orthorhombic barium bromide (100) with an orthorhombic calcium sulfate (010) overlayer by r²SCAN+rVV10 with HSE06 band edges => valence band offset Ev(CaSO4) − Ev(BaBr2) -1.67 eV, conduction band offset Ec(CaSO4) − Ec(BaBr2) 1.36 eV
monoclinic vanadium tetrasulfide (010) with a cubic lanthanum aluminate (110) overlayer by r²SCAN+rVV10 with HSE06 band edges => valence band offset Ev(LaAlO3) − Ev(VS4) -2.08 eV, conduction band offset Ec(LaAlO3) − Ec(VS4) 1.23 eV
rhombohedral KPrS2 (0001) with a rhombohedral aluminum carbide (0001) overlayer by r²SCAN+rVV10 with HSE06 band edges (remark: 4f levels left out) => valence band offset Ev(Al4C3) − Ev(KPrS2) -0.50 eV, conduction band offset Ec(Al4C3) − Ec(KPrS2) -1.43 eV
I4/mmm Ca4Sb2O(001) on P42/mnm MgF2(100) by r²SCAN+rVV10 with HSE06 band edges => valence band offset Ev(Ca4Sb2O) − Ev(MgF2) 7.23 eV, conduction band offset Ec(Ca4Sb2O) − Ec(MgF2) -1.03 eV
I-42d AgGaS2(103) on I-42d CuInS2(103), fit 2 by r²SCAN+rVV10 (remark: not checked against measurements) => valence band offset Ev(AgGaS2) − Ev(CuInS2) -0.67 eV, conduction band offset Ec(AgGaS2) − Ec(CuInS2) 0.55 eV
I-42d ZnSnP2(110) on F-43m AlP(110) by r²SCAN+rVV10 with dielectric-dependent hybrid r²SCAN band edges (remark: not checked against measurements) => valence band offset Ev(ZnSnP2) − Ev(AlP) 0.85 eV, conduction band offset Ec(ZnSnP2) − Ec(AlP) 0.09 eV
orthorhombic calcium stannate (010) with an orthorhombic Sr3Sn2O7 (100) overlayer by r²SCAN+rVV10 with HSE06 band edges => valence band offset Ev(Sr3Sn2O7) − Ev(CaSnO3) 0.30 eV, conduction band offset Ec(Sr3Sn2O7) − Ec(CaSnO3) 0.22 eV
tetragonal zinc phosphide (001) with an orthorhombic InGaN2 (100) [wurtzite (11-20)] overlayer by r²SCAN+rVV10 with HSE06 band edges => valence band offset Ev(InGaN2) − Ev(Zn3P2) -0.99 eV, conduction band offset Ec(InGaN2) − Ec(Zn3P2) -0.57 eV
tetragonal AlGaAs2 (112) [zincblende (110)] with a cubic aluminum arsenide (110) overlayer, lattice match 2 by r²SCAN+rVV10 with dielectric-dependent hybrid r²SCAN band edges (remark: not checked against measurements) => valence band offset Ev(AlAs) − Ev(AlGaAs2) -0.36 eV, conduction band offset Ec(AlAs) − Ec(AlGaAs2) 0.02 eV
monoclinic manganese phosphorus trisulfide (001) with a rhombohedral nickel chloride (0001) overlayer by r²SCAN+rVV10 with HSE06 band edges => valence band offset Ev(NiCl2) − Ev(MnPS3) -1.49 eV, conduction band offset Ec(NiCl2) − Ec(MnPS3) -0.24 eV
tetragonal zinc silicon arsenide (100) with a cubic zinc sulfide (100) overlayer, lattice match 3 by r²SCAN+rVV10 with HSE06 band edges (remark: not checked against measurements) => valence band offset Ev(ZnS) − Ev(ZnSiAs2) -1.10 eV, conduction band offset Ec(ZnS) − Ec(ZnSiAs2) 0.61 eV
P-4m2 InGaP2(100) [zincblende (110)] on F-43m GaAs(110) by r²SCAN+rVV10 (remark: not checked against measurements) => valence band offset Ev(InGaP2) − Ev(GaAs) -0.33 eV, conduction band offset Ec(InGaP2) − Ec(GaAs) 0.13 eV; vs observed: the interface of GaAs with Ga0.5In0.5P: conduction band offset 0.03 eV (in size); the interface of In0.5Ga0.5P with GaAs: valence band offset 0.24 eV (in size, capacitance profiling)
Fmmm Cs2P3(100) on Fm-3m GeTe(110) by r²SCAN+rVV10 with HSE06 band edges => valence band offset Ev(Cs2P3) − Ev(GeTe) -0.18 eV, conduction band offset Ec(Cs2P3) − Ec(GeTe) 0.93 eV
orthorhombic phosphorus pentoxide (100) with a trigonal germanium dioxide (10-11) overlayer by r²SCAN+rVV10 with HSE06 band edges => valence band offset Ev(GeO2) − Ev(P2O5) 0.59 eV, conduction band offset Ec(GeO2) − Ec(P2O5) -1.58 eV
F-43m AlSb(111)A on F-43m InP(111)B, fit 4 by r²SCAN+rVV10 with dielectric-dependent hybrid r²SCAN band edges (remark: not checked against measurements) => valence band offset Ev(AlSb) − Ev(InP) 0.78 eV, conduction band offset Ec(AlSb) − Ec(InP) 0.92 eV
tetragonal barium calcium tungstate (001) with an orthorhombic strontium stannate (010) overlayer by r²SCAN+rVV10 with HSE06 band edges => valence band offset Ev(SrSnO3) − Ev(Ba2CaWO6) -0.05 eV, conduction band offset Ec(SrSnO3) − Ec(Ba2CaWO6) -0.72 eV
hexagonal cadmium selenide (11-20) with an orthorhombic Si2CN4 (100) overlayer by r²SCAN+rVV10 with HSE06 band edges => valence band offset Ev(Si2CN4) − Ev(CdSe) -1.34 eV, conduction band offset Ec(Si2CN4) − Ec(CdSe) 2.97 eV
cubic indium phosphide (100) with a tetragonal zinc tin phosphide (100) overlayer, lattice match 2 by r²SCAN+rVV10 with dielectric-dependent hybrid r²SCAN band edges (remark: not checked against measurements) => valence band offset Ev(ZnSnP2) − Ev(InP) 0.23 eV, conduction band offset Ec(ZnSnP2) − Ec(InP) 0.48 eV
tetragonal Si3Ge (110) [diamond structure (100)] with a tetragonal zinc silicon arsenide (100) overlayer, lattice match 3 by HSE06 (remark: not checked against measurements) => valence band offset Ev(ZnSiAs2) − Ev(Si3Ge) 0.05 eV, conduction band offset Ec(ZnSiAs2) − Ec(Si3Ge) 0.91 eV
rhombohedral RbTbSe2 (10-14) with a cubic antiperovskite Ca3PN (110) overlayer by r²SCAN+rVV10 with HSE06 band edges (remark: 4f levels left out) => valence band offset Ev(Ca3PN) − Ev(RbTbSe2) 2.53 eV, conduction band offset Ec(Ca3PN) − Ec(RbTbSe2) 1.61 eV
cubic copper(I) bromide (100) with a tetragonal zinc tin arsenide (100) overlayer, lattice match 2 by r²SCAN+rVV10 with HSE06 band edges (remark: not checked against measurements) => valence band offset Ev(ZnSnAs2) − Ev(CuBr) 1.11 eV, conduction band offset Ec(ZnSnAs2) − Ec(CuBr) -0.43 eV
monoclinic scandium tantalate (010) with a hafnium oxide (001) (Pbca) overlayer by r²SCAN+rVV10 with HSE06 band edges => valence band offset Ev(HfO2) − Ev(ScTaO4) -0.21 eV, conduction band offset Ec(HfO2) − Ec(ScTaO4) 0.01 eV
monoclinic SrBi2O4 (100) with a rock-salt nickel oxide (100) overlayer by r²SCAN+rVV10 with HSE06 band edges => valence band offset Ev(NiO) − Ev(SrBi2O4) 0.21 eV, conduction band offset Ec(NiO) − Ec(SrBi2O4) 1.30 eV
trigonal Ge2As2Te5 (0001) with a tetragonal yttrium phosphate (100) overlayer by r²SCAN+rVV10 with HSE06 band edges => valence band offset Ev(YPO4) − Ev(Ge2As2Te5) -3.90 eV, conduction band offset Ec(YPO4) − Ec(Ge2As2Te5) 3.52 eV
F-43m CdSe(110) on Cmc21 K2Se3(100) by r²SCAN+rVV10 with HSE06 band edges => valence band offset Ev(CdSe) − Ev(K2Se3) 0.10 eV, conduction band offset Ec(CdSe) − Ec(K2Se3) 0.01 eV
chalcopyrite magnesium germanium arsenide (110) with a tetragonal silver gallium selenide (110) overlayer by HSE06 (remark: not checked against measurements) => valence band offset Ev(AgGaSe2) − Ev(MgGeAs2) -0.40 eV, conduction band offset Ec(AgGaSe2) − Ec(MgGeAs2) -0.52 eV
cubic boron arsenide (110) with an orthorhombic zinc silicon nitride (010) overlayer by r²SCAN+rVV10 with HSE06 band edges => valence band offset Ev(ZnSiN2) − Ev(BAs) -2.31 eV, conduction band offset Ec(ZnSiN2) − Ec(BAs) 0.81 eV
cubic silicon (110) with a cubic rubidium sulfide (110) overlayer by r²SCAN+rVV10 with HSE06 band edges => valence band offset Ev(Rb2S) − Ev(Si) -1.85 eV, conduction band offset Ec(Rb2S) − Ec(Si) -0.01 eV
chalcopyrite silver gallium telluride (101) with an orthorhombic antimony trisulfide (100) overlayer by r²SCAN+rVV10 with HSE06 band edges => valence band offset Ev(Sb2S3) − Ev(AgGaTe2) -1.01 eV, conduction band offset Ec(Sb2S3) − Ec(AgGaTe2) -0.29 eV
hexagonal silicon nitride (11-20) with a tetragonal germanium dioxide (100) overlayer by r²SCAN+rVV10 with HSE06 band edges => valence band offset Ev(GeO2) − Ev(Si3N4) -0.11 eV, conduction band offset Ec(GeO2) − Ec(Si3N4) -2.15 eV
monoclinic zirconium trisulfide (001) with a monoclinic zinc metasilicate (100) overlayer by r²SCAN+rVV10 with HSE06 band edges => valence band offset Ev(ZnSiO3) − Ev(ZrS3) -0.24 eV, conduction band offset Ec(ZnSiO3) − Ec(ZrS3) 3.34 eV
F-43m BeTe(100) on F-43m CuBr(100), fit 2 by r²SCAN+rVV10 (remark: not checked against measurements) => valence band offset Ev(BeTe) − Ev(CuBr) -0.51 eV, conduction band offset Ec(BeTe) − Ec(CuBr) 0.65 eV